{"compound": "ZrSiC2", "space_group": "P3m1", "method": "HSE06@PBE", "computed band gap [eV]": 1.0}